orthorhombic YIrZn (No. 63), (100) surface, 8.3-Å-thick slab; DFT-PBEsol; work function 3.51 eV